[LDA] cubic Zr6AgIn (space group Pm-3): average DOS within approximately ±0.4 eV of the Fermi level = 0.926 states/eV per atom
[PBEsol+SOC] tetragonal CeY3Ag2 (space group P4/mmm) (remark: doubtful: the average over energy may be far from the value at the Fermi level itself, and can even change the other way): average DOS within approximately ±0.4 eV of the Fermi level = 1.748 states/eV per atom